Formula; Space group; System; Functional; Remark; Result
Zr3C; Immm; -; GGA-PBEsol; -; formation energy per atom -0.4 eV atom⁻¹
Li4TeSeS4; C2/m; -; SevenNet-l3i5 (machine-learned potential); doubtful: it relaxed to a cell whose proportions differ from the given one's by over 8%; average volume per atom 19 Å³/atom
AlIn3S8; Cm; -; DFT-LDA; -; hole effective mass mh* harmonically averaged over directions 0.758 m_0
HfSnO4; Cmmm; 5 GPa; sX-LDA; -; computed smallest direct gap 4.474 eV
Zr2TiCu; P4/mmm; under biaxial strain of +2% in the (100) plane; r2SCAN meta-GGA; -; average volume per atom 19 Å³/atom
Nb3Ta; Fm-3m; -; PET-MAD-S 1.6 (machine-learned potential); without LO-TO splitting; highest Γ-point phonon frequency 185 1/cm
SrMgAl3; I-4m2; -; DFT-LDA; -; DOS within ~0.2 eV of EF 0.268 states/eV per atom
Eu4AgAs; Cmmm; -; DFT-LDA; doubtful; DOS within ~0.2 eV of EF 1.435 states/eV per atom
Sc2S3; R-3c; under biaxial strain of +1.6% in the (11-20) plane; GGA-PBEsol; -; average volume per atom 21 Å³/atom
half-Heusler MnCoTe; -; [111] axis strained uniaxially by +1.5%; r2SCAN meta-GGA; -; net magnetization 1.3 μB per atom
Hf2SnS3Se3; P3m1; -; rVV10; -; formation energy per atom -1.1 eV atom⁻¹
PtNi; R-3m; under biaxial strain of +1% in the (11-20) plane; r2SCAN meta-GGA; -; softest optical mode frequency at q = 0 (negative if unstable) 123.8 1/cm